DFT (r2SCAN) predicts that a Ga atom (bonded to 5 O; 3.75 Å from the defect) at an O vacancy (charge 0; the missing O was bonded to 2 Ga and 2 Zn; nearest metals Ga at 1.5 Å, Zn at 1.8 Å, Zn at 1.9 Å, Ga at 2.4 Å and Zn at 3.5 Å) in amorphous InGaZnO4 (cooled at 3 K/ps) (remark: such values missed their lab check; a learned potential made the glass; the sign means little, as η is near 1) has a ⁷¹Ga QCC (C_Q) of 9.2 MHz and a quadrupolar asymmetry of 0.92.